An O atom (bonded to 2 In, 1 Ga and 1 Zn at 1.84 to 2.42 Å) in a-InGaZnO4 (cooling rate 270 K/ps) (undefected host, quenched structure no. 3) was studied in r2SCAN (remark: such values missed their lab check; a learned potential made the glass), where its ¹⁷O quadrupole coupling constant (C_Q) equals 5.24 MHz and its EFG asymmetry parameter η equals 0.55.

An O atom (bonded to 1 In and 2 Ga; 3.74 Å from the defect) at interstitial H (charge -1; as H on metal; nearest metals Ga at 1.8 Å, In at 2.0 Å, In at 2.7 Å, In at 3.0 Å and Ga at 3.0 Å) in amorphous In-Ga-Zn oxide (In:Ga:Zn = 2:2:1) was studied in r2SCAN (remark: such values missed their lab check; a learned potential made the glass; usually not the lowest form at this charge), where its ¹⁷O quadrupole coupling constant (C_Q) equals 5.70 MHz and its EFG asymmetry parameter η equals 0.81.

Within HSE06 on r2SCAN geometries, an O atom (bonded to 3 In and 1 Zn; 3.33 Å from the defect) at an O vacancy (charge +2; the missing O was bonded to 2 In and 2 Zn; nearest metals Zn at 2.5 Å, Zn at 2.5 Å, In at 2.5 Å, In at 3.0 Å and Zn at 3.1 Å) in amorphous In-Ga-Zn oxide (In:Ga:Zn = 2:1:3) (remark: such values missed their lab check; a learned potential made the glass) is found to have a ¹⁷O quadrupole coupling constant (C_Q) of 2.96 MHz.

An O atom (bonded to 3 In; 3.26 Å from the defect) at interstitial H (charge +1; as a hydroxyl; nearest metals Ga at 2.4 Å, In at 2.7 Å, Ga at 2.8 Å, Ga at 3.0 Å and In at 3.2 Å) in amorphous InGaO_x (In/Ga = 2/1) was studied in LAK on r2SCAN geometries (remark: such values missed their lab check; a learned potential made the glass), where its ¹⁷O quadrupole coupling constant (C_Q) equals 4.10 MHz.

Within HSE06 on r2SCAN geometries, an O atom (bonded to 2 In and 1 Ga; 3.13 Å from the defect) at an O vacancy (charge +2; the missing O was bonded to 2 In and 1 Ga; nearest metals In at 2.1 Å, Ga at 2.4 Å, In at 2.8 Å, In at 3.1 Å and In at 3.5 Å) in amorphous InGaO_x (In/Ga = 3/1) (remark: such values missed their lab check; a learned potential made the glass; includes a lasting rearrangement of the glass) is found to have a ¹⁷O quadrupole coupling constant (C_Q) of 4.66 MHz.

Within HSE06 on r2SCAN geometries, an O atom (bonded to 2 Ga; 3.83 Å from the defect) at an O vacancy holding two H (charge +2; as one H on metal and a hydroxyl; the missing O was bonded to 2 Ga and 1 Zn; nearest metals Ga at 1.8 Å, Ga at 1.9 Å, Zn at 2.3 Å, Zn at 2.7 Å and Zn at 3.6 Å) in amorphous GaZnO_x (Ga/Zn = 1/2) (remark: such values missed their lab check; a learned potential made the glass) is found to have a ¹⁷O quadrupole coupling constant (C_Q) of -5.01 MHz.

Within LAK on r2SCAN geometries, an O atom (bonded to 2 Ga and 1 Zn; 3.99 Å from the defect) at interstitial H (charge +1; as a hydroxyl; nearest metals Ga at 2.5 Å, Zn at 2.6 Å, Ga at 2.8 Å, Ga at 3.4 Å and Zn at 3.5 Å) in amorphous GaZnO_x (Ga/Zn = 5/1) (remark: such values missed their lab check; a learned potential made the glass; includes a lasting rearrangement of the glass) is found to have a ¹⁷O quadrupole coupling constant (C_Q) of 5.07 MHz.

Within r2SCAN, an O atom (bonded to 2 In and 1 Zn at 1.90 to 2.08 Å) in amorphous In-Ga-Zn oxide (In:Ga:Zn = 2:1:2) (defect-free, quenched sample 1) (remark: such values missed their lab check; a learned potential made the glass) is found to have a ¹⁷O quadrupole coupling constant (C_Q) of 5.77 MHz and an EFG asymmetry parameter η of 0.14.

An O atom (bonded to 2 In, 1 Ga and 1 Zn; 2.52 Å from the defect) at interstitial H (charge -1; as a hydroxyl; nearest metals Zn at 2.3 Å, Ga at 2.4 Å, In at 2.6 Å, In at 2.6 Å and In at 2.9 Å) in amorphous In-Ga-Zn oxide (In:Ga:Zn = 10:1:1) was studied in HSE06 on r2SCAN geometries (remark: such values missed their lab check; a learned potential made the glass; it may ionize in a larger cell; metals trap two of the electrons, and in HSE06 such forms are almost never as stable as charge +1; includes a lasting rearrangement of the glass), where its ¹⁷O quadrupole coupling constant (C_Q) equals 3.70 MHz.

Within LAK on r2SCAN geometries, an O atom (bonded to 2 In, 1 Ga and 1 Zn at 1.90 to 2.53 Å) in amorphous indium gallium zinc oxide with an atomic ratio of In:Ga:Zn = 4:2:3 (undefected host, quenched structure no. 3) (remark: such values missed their lab check; a learned potential made the glass) is found to have a ¹⁷O quadrupole coupling constant (C_Q) of 3.02 MHz.

Within HSE06 on r2SCAN geometries, an O atom (bonded to 2 Ga and 1 Zn; 3.79 Å from the defect) at interstitial H (charge -1; as a hydroxyl; nearest metals Zn at 2.4 Å, Zn at 2.5 Å, Zn at 2.8 Å, In at 2.9 Å and Ga at 2.9 Å) in amorphous indium gallium zinc oxide with an atomic ratio of In:Ga:Zn = 1:3:2 (remark: such values missed their lab check; a learned potential made the glass; metals trap two of the electrons, and in HSE06 such forms are almost never as stable as charge +1) is found to have a ¹⁷O quadrupole coupling constant (C_Q) of 4.62 MHz.

An O atom (bonded to 3 In and 1 Zn at 2.04 to 2.27 Å) in amorphous indium gallium zinc oxide with an atomic ratio of In:Ga:Zn = 3:1:2 (undefected host, quenched structure no. 3) was studied in LAK on r2SCAN geometries (remark: such values missed their lab check; a learned potential made the glass), where its ¹⁷O quadrupole coupling constant (C_Q) equals 2.08 MHz.